DFT results

r2SCAN predicts that Ga3SiCN3 in Pm has a band gap pressure coefficient of 36.3 meV/GPa, a calculated ∂Eg/∂(ln V) of -7.43 eV, a calculated dE_g^dir/d ln V of -7.43 eV and a hydrostatic bulk modulus of 205 GPa. r2SCAN shifted to the HSE06 gap gives rhombohedral PuZnPO in R-3m, no. 166 a long-wavelength limit of the optical refractive index n∞ of 3.08, a high-frequency dielectric constant ε∞ of 9.50, a 589 nm refractive index of 3.16, an optical anisotropy Δn in the long-wavelength limit of 0.355, a birefringence at 589 nm of 0.464 and a threshold energy for direct absorption of 1 per micrometer of 1.58 eV.